Computed values

compound	space group	case	functional	remark	result
gaseous CS2⁻	-	doublet, anion of: carbon disulfide	ωB97X-D3(BJ)	-	zero-point energy 0.138 eV
CH$_{3}$O* → HCHO* + H* on Al/Co-terminated CoAl(110)	-	-	r2SCAN+rVV10//rev-vdW-DF2	the same calculation in rev-vdW-DF2 missed its lab check; the slab's lower magnetic state isn't used	activation barrier from the adsorbed reactant 0.83 eV
reaction InHCl$_{2}$(g) → InHCl(g) + Cl(g)	-	-	ωB97M-V//ωB97X-D3(BJ)	not checked against measurements	bond dissociation energy at 0 K 3.95 eV
c-Si	-	complex formed by a C interstitial and a substitutional Te dopant, C1-symmetric defect with net charge +2	HSE06 at r2SCAN's lattice	-	bond length C-Si (the shortest at the defect, 64-site cell, one k-point) 1.785 Å
a bilayer of MoSSe (S-Mo-Se from the bottom) with its upper layer shifted 1/6 of the cell's long diagonal from AbA AbA stacking	-	sites lettered from the bottom, anions in capitals, AbA BcB is at 1/3	r2SCAN+rVV10	not checked against measurements	energy relative to AbA BcB stacking 46.58 meV per unit cell; interlayer spacing between the facing atomic planes 3.527 Å; electrostatic potential step (vacuum above minus below) 1400.5 mV
amorphous InGaZnO4 with 6.9 OH per nm²	-	reaction HfCl4 → HfCl3* + Cl* at a full inhibitor layer of aniline (bound by aniline + OH* → C6H6N* + H2O; 4.3 per nm²), less one molecule per cell,, 1.16 nm² cell	r2SCAN+rVV10	not checked against measurements; one patch of a glass that a learned potential made; the slab has a lower form	reaction energy (from the separated reactants to the adsorbed products) -1.14 eV
orthorhombic Si$_{2}$N$_{2}$O	Cmc2$_{1}$	complex formed by a H interstitial and a substitutional F impurity at the O site, charge -1, spin 1/2, about Cs symmetry, nucleus: O with 2 Si at 1.63 Å, 3.66 Å from the atom with the most spin	HSE06 hybrid DFT	this charge is never the stable one	principal ¹⁷O hyperfine value (smallest in size) -1.90 MHz; principal ¹⁷O hyperfine value (middle in size) -1.93 MHz; principal ¹⁷O hyperfine value (largest in size) -6.94 MHz; core-polarization part of the isotropic ¹⁷O hyperfine coupling 1.19 MHz
amorphous SiO$_{2}$ with a free OH density of 1.4 nm⁻²	-	etch step (*O)3SiF + HF(g) + HF(g) → (*O)2SiF2 + *OH + HF(g) (HF breaking the Si-O back bond, with a second HF as the proton's relay), fourfold-coordinated Si, initially 1.58 Å from F and 1.63/1.63/1.65 Å from its O neighbors, 1.65 Å bond dissociates, 1.45 nm² simulation cell	HSE06-D3(BJ)//r2SCAN+rVV10	r2SCAN+rVV10 missed its lab check on barriers; a lower adsorbed state, with the proton already passed, may exist; a lower path may exist; one patch of a glass that a learned potential made; one site of one small amorphous model; other bonds change too; the surface is metastable, as it has a lower form	activation barrier (from the adsorbed state) 1.11 eV; overall barrier (largest rise from any state to a later one, desorption included) 1.11 eV
the reaction Ti(N(CH3)2)(NH)* → Ti(HN(CH3)2)N* on N/Ti-terminated TiN(100)	-	-	r2SCAN+rVV10//rev-vdW-DF2	this method puts whole depositions too far uphill	reaction energy (each species adsorbed separately) 1.35 eV
Cl-terminated Si(001)-(2×1)	-	reaction SiH4(g) + Cl* → SiH3* + HCl(g) (exchange with a surface group; the two bonds swap partners) at a surface Ge atom next to Si, 2.36 nm² supercell	r2SCAN+rVV10	other bonds change too; the saddle covers only a later part of the step	Si-Ge distance at the transition state (a bond that the reaction forms) 2.70 Å; H-Cl distance at the transition state (a bond that the reaction forms) 1.90 Å; Si-H distance at the transition state (a bond that the reaction breaks) 1.68 Å; Ge-Cl distance at the transition state (a bond that the reaction breaks) 3.31 Å; lower bound on the transition state's imaginary frequency 452 cm-1
aqueous oxidation of the Si-Ge bond of SiH-Ge at a corner of a ten-atom cage cut from silicon and capped with H, as on a (111) face, with Si elsewhere (a cluster model of SiGe) by HO2⁻	-	3 more waters included explicitly, 1 mol dm⁻³ etchant, oxidation proceeds stepwise	PBE0-D3(BJ)/SMD//B3LYP-D4	this method missed its lab check	Gibbs energy of the reactant complex relative to the separated reactants (25 °C) 19.9 kJ/mol; Gibbs energy of the first transition state relative to the separated reactants (Si-O forms, 25 °C) 38.8 kJ/mol; Gibbs energy of the intermediate relative to the separated reactants (adduct, 25 °C) 15.7 kJ/mol; Gibbs energy of the second transition state relative to the separated reactants (Ge-O forms, Si-Ge breaks and O-O breaks, 25 °C) 54.5 kJ/mol; Gibbs energy of the product complex relative to the separated reactants (25 °C) -368.4 kJ/mol
regular As-As bond near the Al$_{2}$O$_{3}$/As-terminated GaAs(001) interface	-	1.0 Å into the GaAs from interface 1, the upper As-terminated (001) face of GaAs against Al2O3, total charge 0, reaction: As-As + H2 → As-H + H-As	r2SCAN+rVV10	one path at one site in one model; not checked against measurements	forward barrier 1.38 eV; reverse barrier 0.91 eV; reaction energy (final less initial state) 0.47 eV
gaseous WSF3⁺	-	singlet, cation of: trifluorosulfidotungsten	ωB97X-D3(BJ)	-	W-S distance 2.047 Å; W-F distance (center to ligand) 1.798 Å; F-W-F angle 112 degrees; F-W-S angle 106 degrees
Mo(110) surface with a 1/2 ML (2×1) oxygen overlayer in threefold sites	-	F atom (bonded to Si, and to Mo of the surface) of intact adsorbed SiF4, adsorbed at a surface density of 0.89 × 10¹⁴ per cm²	PBEsol ΔSCF on r2SCAN+rVV10 geometries	not checked against measurements; partly dissociated, with a bond stretched by over 18%; at best metastable, as a reacted form is lower	core-level F 1s binding-energy shift (relative to F bonded to Si in gaseous SiF4, after adding the adsorbate-free surface's work function) -4.80 eV
Lu-substituted wurtzite AlN (8.33% cation-site substitution)	-	(0001) film, equibiaxial strain +2%, one SQS realization, cell contents Al$_{44}$Lu$_{4}$N$_{48}$	r2SCAN meta-GGA	the same calculation in r2SCAN+rVV10 missed its lab check	optical permittivity perpendicular to c 4.45; optical permittivity along c 4.61
gaseous Se(OEt)⁺	-	triplet, cation of: ethoxoselenium	r2SCAN-D4//ωB97X-D3(BJ)	the singlet is spin-contaminated, so the true gap is probably about twice this	electronic energy of the singlet relative to the triplet 0.24 eV
Al(CH$_{3}$)$_{2}$BrCl* dissociation to Al(CH$_{3}$)$_{2}$Br* + Cl* on the (110) face of the γ phase of TiAl, Al-terminated	-	-	harmonic transition-state theory on rev-vdW-DF2	this method missed its lab check on barriers; no saddle, as the path falls straight to the products	log10 of the forward rate constant in s⁻¹ (200 °C) 6.3; log10 of the forward rate constant in s⁻¹ (300 °C) 7.3; log10 of the forward rate constant in s⁻¹ (400 °C) 8.0; log10 of the backward rate constant in s⁻¹ (300 °C, per site at unit coverages) 7.3
gas-phase dissociation MoF5(NHtBu) → MoF4(NHtBu) + F	-	-	r2SCAN-D4//ωB97X-D3(BJ)	not checked against measurements	bond dissociation energy at 0 K 3.66 eV
SiMe3(NMe2) adsorbed on hydroxylated monoclinic HfO2(-111), with 2.3 terminal OH and 2.3 bridging OH per nm²	-	undissociated, 0.76 molecules/nm²	r2SCAN+rVV10	-	shortest bond from adsorbate N to surface Hf 2.52 Å; largest change in Si-N bond length on adsorption 0.100 Å; largest change in C-N bond length on adsorption 0.044 Å
monoclinic ZrO2	P21/c	Nb on Zr's site next to Si on Zr's site, charge -1, C1 symmetry, atom: the defect's Si, with 4 O as neighbours	r2SCAN meta-GGA	-	single-atom (Einstein) wavenumber (stiffest axis, with all other atoms held) 630 cm-1; single-atom (Einstein) wavenumber (middle axis, with all other atoms held) 603 cm-1; single-atom (Einstein) wavenumber (softest axis, with all other atoms held) 513 cm-1
gas-phase reaction S(OiPr)2 → S(OH)(OiPr) + propene	-	-	transition-state theory on ωB97M(2)//PBE0-D3(BJ)	not checked against measurements	log10 of the high-pressure rate constant in s⁻¹ (200 °C) -12.1; log10 of the high-pressure rate constant in s⁻¹ (300 °C) -7.5; log10 of the high-pressure rate constant in s⁻¹ (400 °C) -4.2
ZnO (P63mc) at a doping level of 1.2×10²¹ cm⁻³ (2.78% substitution of O by Se)	-	non-SOC calculation, ordered array of neutral impurities, host at its undoped r2SCAN lattice constants	r2SCAN meta-GGA	not checked against measurements	theoretical band gap of the undoped host 1.232 eV; theoretical gap between the doped cell's filled and empty bands (at the sampled k-points) 1.089 eV
adsorbed OH on bare Cu(100)	-	undissociated, 0.99 molecules/nm²	r2SCAN+rVV10	-	net Bader charge on the adsorbate -0.63 e; work function change on adsorption -0.39 eV; magnitude of the adsorbate's Hirshfeld spin moment 0.00 μB
amorphous-phase Ga$_{2}$O$_{3}$	-	O atom (bonded to 4 Ga at 1.86 to 2.23 Å), defect-free quenched configuration #1	HSE06 on r2SCAN geometries	such values missed their lab check; a learned potential made the glass	quadrupole coupling C_Q of ¹⁷O 4.86 MHz